1. wurtzite ZnO (P63mc), vacancy of Zn, charge +1, spin 3/2, about C3v symmetry, nucleus: Zn with 4 O at 1.94 to 2.01 Å, 2.01 Å from the atom with the most spin, mean of 3 alike: HSE06 hybrid DFT eQV_zz/h (⁶⁷Zn) 17.8 MHz, η_Q 0.24, Voronoi atomic spin population ρ 0.009 electrons, s-projected spin magnetization within the atom's PAW sphere -0.005 electrons, p contribution to the site's PAW-sphere spin magnetisation -0.005 electrons, atomic d spin population ρ_d (PAW sphere) 0.019 electrons